compound; case; theory; remark; thermodynamic threshold energy at 0 K [eV]
EI fragmentation MnH + e⁻ → H⁺ + Mn + 2e⁻ in the gas phase; -; PBE0-D3(BJ)//ωB97X-D3(BJ); "not checked against measurements; a ground state's spin is unsure"; 15.39
gas-phase dissociative electron attachment e⁻ + Ta(SiMe3)F4 → Ta(SiMe3)F3⁻ + F; -; B2GP-PLYP-D3(BJ)//ωB97X-D3(BJ); not checked against measurements; 4.99
gas-phase dissociative ionization e⁻ + InMe(AsH3) → InMe⁺ + AsH3 + 2 e⁻; -; ωB97M-V//ωB97X-D3(BJ); not checked against measurements; 7.51
HfF2⁻ formation by electron attachment to gas-phase HfF2Cl with loss of a neutral chlorine atom; -; PBE0-D3(BJ)//ωB97X-D3(BJ); not checked against measurements; 4.32
the gas-phase dissociative ionization e⁻ + Zn(OiPr) → Zn + OiPr⁺ (rearranged) + 2 e⁻; -; CCSD(T)//ωB97X-D3(BJ); not checked against measurements; 7.10
dissociative (e,2e) reaction of gas-phase RuF3 leading to neutral RuF2 and the F⁺ ion; -; ωB97M-V//ωB97X-D3(BJ); not checked against measurements; 20.62
Fe(CO)2⁻ formation by electron attachment to gas-phase FeBr(CO)2 with loss of a neutral bromine atom; -; CCSD(T)//ωB97X-D3(BJ); "not checked against measurements; a ground state's spin is unsure"; 2.60
gas-phase electron-impact dissociative ionization e + SnCl4(PH3) → SnCl3(PH3)⁺ + Cl + 2e; -; B2GP-PLYP-D3(BJ)//ωB97X-D3(BJ); not checked against measurements; 10.30
gas-phase electron-impact dissociative ionization AsI + e⁻ → As⁺ + I + 2e⁻; -; r²SCAN-D4//ωB97X-D3(BJ); "not checked against measurements; an atom's spin-orbit lowering may be too small"; 12.23
gas-phase ion-pair formation e⁻ + As(OMe)3 → As(OMe)2⁺ + OCH3⁻ + e⁻; -; r²SCAN-D4//ωB97X-D3(BJ); not checked against measurements; 8.66
gas-phase dissociative ionization e⁻ + SnMeBr3 → SnMeBr2⁺ + Br + 2 e⁻; -; PBE0-D3(BJ)//ωB97X-D3(BJ); not checked against measurements; 10.74
gas-phase dissociative electron attachment e⁻ + AlMe(OMe)2 → Al(OMe)2 + CH3⁻; -; CCSD(T)//ωB97X-D3(BJ); not checked against measurements; 3.55
gas-phase dissociative ionization e⁻ + AlMe(vinyl) → AlMe + C2H3⁺ + 2 e⁻; -; r²SCAN-D4//ωB97X-D3(BJ); not checked against measurements; 11.10
the gas-phase dissociative electron attachment e⁻ + Be(OH)2 → Be(OH) + OH⁻; -; PBE0-D3(BJ)//ωB97X-D3(BJ); not checked against measurements; 4.09
gas-phase dissociative electron attachment e⁻ + AlMe2(NMe2) → AlMe(NMe2)⁻ + CH3; -; r²SCAN-D4//ωB97X-D3(BJ); not checked against measurements; 2.43
Cl⁻ formation from gaseous WFCl2 by electron-induced ion-pair dissociation, leaving WFCl⁺; -; B2GP-PLYP-D3(BJ)//ωB97X-D3(BJ); not checked against measurements; 8.97
the gas-phase dissociative ionization e⁻ + Ni(CO) → Ni + CO⁺ + 2 e⁻; -; PBE0-D3(BJ)//ωB97X-D3(BJ); "not checked against measurements; the double hybrid and the other functionals disagree"; 15.37
gas-phase ion-pair formation e⁻ + Ru(allyl)(CO) → Ru(CO)⁺ + allyl⁻ + e⁻; -; CCSD(T)//ωB97X-D3(BJ); "not checked against measurements; some of this molecule's thresholds have a large triples correction"; 10.07
dissociative (e,2e) reaction of gas-phase H2CN leading to neutral CH2 and the N⁺ ion; parent molecule: methaniminyl radical; B2GP-PLYP-D3(BJ)//ωB97X-D3(BJ); not checked against measurements; 20.80
gas-phase dissociative ionization e⁻ + GaMe2(NHtBu) → GaMe(NHtBu)⁺ + CH3 + 2 e⁻; -; B2GP-PLYP-D3(BJ)//ωB97X-D3(BJ); not checked against measurements; 8.99
gas-phase dissociative electron attachment e⁻ + Hf(NMe2)(OH) → Hf(OH) + NMe2⁻; -; B2GP-PLYP-D3(BJ)//ωB97X-D3(BJ); not checked against measurements; 3.58
gas-phase DEA pathway of Mo(CO)6 with Mo(CO)5⁻ as the ionic fragment and CO as the neutral fragment; -; r²SCAN-D4//ωB97X-D3(BJ); not checked against measurements; -0.39
the gas-phase dissociative ionization e⁻ + Si(OH) → Si⁺ + OH + 2 e⁻; -; r²SCAN-D4//ωB97X-D3(BJ); not checked against measurements; 13.27
e + SiCl2(AsH3) → AsH3 + SiCl2+ + 2e (dissociative ionization, gas phase); -; ωB97M-V//ωB97X-D3(BJ); not checked against measurements; 9.77